{"formula": "Ta2VO6", "sg": "P42/mnm", "case": "+2% biaxial strain in the (001) plane", "xc": "DFT-r2SCAN", "remark": "not the ground state", "net magnetization [μ_B/atom]": 0.33}
{"formula": "Fe4STe3", "sg": "P4mm", "xc": "MGGAC", "net magnetization [μ_B/atom]": 1.26}
{"formula": "Pu2O2Se", "sg": "P-3m1", "xc": "HSE12s", "net magnetization [μ_B/atom]": 2.00}
{"formula": "LaFeIrSn2 intermetallic", "sg": "I-4m2", "xc": "DFT (LDA)", "remark": "not the ground state", "net magnetization [μ_B/atom]": 0.40}
{"formula": "Mn2Co3Ge (manganese cobalt germanide)", "sg": "P-3m1", "case": "at 6 GPa", "xc": "r2SCAN+rVV10", "net magnetization [μ_B/atom]": 1.50}
{"formula": "NaCl-type neptunium monophosphide", "xc": "DFT (LDA)", "net magnetization [μ_B/atom]": 1.73}
{"formula": "CrWN2 (chromium tungsten nitride)", "sg": "Cm", "case": "-2.25% biaxial strain in the (001) plane, other dimensions held", "xc": "DFT (LDA)", "net magnetization [μ_B/atom]": 0.00}
{"formula": "Ti3MoRu3Co intermetallic", "sg": "P4mm", "case": "+2% biaxial strain in the (100) plane", "xc": "DFT-HSE06", "net magnetization [μ_B/atom]": 0.31}